| crystal | symmetry | functional | remark | highest Γ-point phonon frequency [1/cm] |
|---|---|---|---|---|
| SnGeTe2 | No. 160 | PET-OMAD-S (machine-learned potential) | without LO-TO splitting | 151 |
| B2NP | No. 187 | PET-OMat-S+D3(BJ) (machine-learned potential) | without LO-TO splitting | 1334 |
| ruthenium niobium oxide (RuNbO4) | No. 65 | MACE-MPA-0 (machine-learned potential) | without LO-TO splitting | 608 |
| scandium yttrium nitride (Sc2YN3) | No. 164 | PET-OMat-S (machine-learned potential) | without LO-TO splitting | 606 |